Calculations on Br_O in cubic Sc2O3 in Ia-3 with r2SCAN yield a local magnetic moment on the Br atom in charge state 0, within its PAW sphere of 0.00 μB.